[r2SCAN] MnNiAu (Imm2): net moment = 0.00 μB/atom
[r2SCAN] Ta3Mn8In (P3m1): calculated band gap with spin-orbit coupling = 0.00 eV
[r2SCAN+rVV10] La6Ge3I5 (C2/m): electrons per atom (filled shells, Ge 4p) = 3.1, band centre from the Fermi level (filled shells, Ge 4p) = -1.30 eV, electrons per atom (filled shells, I 5p) = 5.2, band centre from the Fermi level (filled shells, I 5p) = -4.20 eV
[r2SCAN] La2MnAgN (P4/mmm): mean interband ε2 from 800 to 2500 nm = 25
[r2SCAN+rVV10] (HCl)(Cl2) (P-1): hole mass (at 24° from the normal to the bc plane) = 1.6 m_e, hole mass (at 16° from [1−1−1]) = 3.5 m_e, hole mass (at 18° from the normal to the ab plane) = 23 m_e
[r2SCAN+rVV10] BaMnSi (P4/nmm): plasma frequency = 0.89 eV, rms Fermi velocity = 2.20 ×10⁵ m/s, resistivity times mean free path = 155 ×10⁻¹⁶ Ω m², lowest plasma frequency = 0.29 eV, highest plasma frequency = 1.07 eV, resistivity times mean free path along best axis = 110 ×10⁻¹⁶ Ω m²
[r2SCAN] Ho(TeO3)Cl (Pnma): distance to the next valence band = 0.00 eV
[r2SCAN+rVV10] Li2PuI6 (P-31m): energy of formation = -1.24 eV/atom
[r2SCAN+rVV10] Ba2MnS4 (I4/mmm): wavelength (dip in reflectance) = 740 nm, reflectance (dip in reflectance) = 21 %
[r2SCAN] Mn2Co3Zn (Cmmm): interband ε2 (3 eV) = 20, interband ε2 (5 eV) = 7.7
[r2SCAN] AgCuAs2O6 (C2/c): electrons per atom (filled shells, As 4p) = 1.2, band centre from the valence band top (filled shells, As 4p) = -7.31 eV, electrons per atom (filled shells, O 2p) = 4.8, band centre from the valence band top (filled shells, O 2p) = -5.19 eV
[r2SCAN] Hf6AuGa (Pm-3): electrons per atom (filled shells, Ga 4p) = 2.5, band centre from the Fermi level (filled shells, Ga 4p) = -2.56 eV
[r2SCAN] Ir2AlB2 (I4/mmm): volume = 11.3 Å³/atom
[r2SCAN] LiCaSn (P-6m2): reflectance (450 nm) = 53 %, reflectance (550 nm) = 48 %, reflectance (633 nm) = 43 %, reflectance (650 nm) = 43 %
[HSE06] LaBiO3 (R3c): calculated band gap = 4.39 eV
[r2SCAN shifted to the HSE06 gap] K3PmDy2O6 (C2/m): refractive index at long wavelengths = 1.82, electronic permittivity = 3.30, refractive index at 589 nm = 1.84, birefringence at long wavelengths = 0.079, birefringence at 589 nm = 0.085, Abbe number = 40
[r2SCAN] LiAmCl4 (I41/a): magnetisation = 0.49 T
[r2SCAN+U] CsK2Mo3F12 (R-3m): electrons per atom (filled shells, Cs 5p) = 6.0, band centre from the valence band top (filled shells, Cs 5p) = -6.64 eV, electrons per atom (filled shells, K 3p) = 6.0, band centre from the valence band top (filled shells, K 3p) = -12.55 eV, electrons per atom (filled shells, Mo 4d) = 3.8, band centre from the valence band top (filled shells, Mo 4d) = -2.73 eV
[r2SCAN] Y3IrO7 (Cmcm): elastic constant (C11) = 270 GPa, elastic constant (C12) = 112 GPa, elastic constant (C13) = 114 GPa, elastic constant (C22) = 305 GPa, elastic constant (C23) = 125 GPa, elastic constant (C33) = 322 GPa
[HSE06] KBaB5O9 (P21/c): calculated least direct gap = 6.67 eV, calculated band gap with spin-orbit coupling = 6.65 eV
[r2SCAN] LiMnIrO6 (C2): hole mass (at 9° from a) = 1.9 m_e, hole mass (at 9° from the normal to the ab plane) = 2.8 m_e, hole mass (along b) = 4.5 m_e
[r2SCAN] Zr3PdPt2Zn2In (Amm2): bulk modulus = 149 GPa
[r2SCAN] CsCd(NO2)3 (R3): energy above hull = 101 meV/atom, cohesive energy = 3.73 eV/atom, density = 3.93 g/cm³
[HSE06] FeSi (iron monosilicide) (C2/m): calculated band gap = 0.00 eV; vs measured: FeSi (P213): band gap = 0.04 eV (approximate, correlated semiconductor, low-temperature gap)